{"formula": "Sc2Ba2O5", "sg": "P4/mmm", "xc": "DFT (r2SCAN)", "highest polar LO phonon frequency [1/cm]": 800}
{"formula": "AuSm3O6", "sg": "P-1", "xc": "DFT (r2SCAN)", "highest polar LO phonon frequency [1/cm]": 670}